DFT results

Task: estimate the r²SCAN result for ordered In0.5Al0.5Se (space group Pmn21) (remark: doubtful: it includes the strain energy of another functional's geometry).
Answer: formation energy per atom -0.68 eV atom⁻¹

Task: estimate the GGA-PBEsol result for Sr2ScO3F (space group P4/nmm).
Answer: formation energy per atom -3.35 eV atom⁻¹

Q: What does r²SCAN give for TaRhAl2 (space group P4/mmm)?
A: The formation energy per atom is -0.72 eV atom⁻¹.

Q: What does MS-B86bl give for Cu2SnTe3 (space group Imm2) (remark: doubtful: it includes the strain energy of another functional's geometry)?
A: The formation energy per atom is -0.12 eV atom⁻¹.
In experiments on Cu2SnTe3 (phase not stated), the formation enthalpy is -118.7 kJ/mol (298 K, EMF).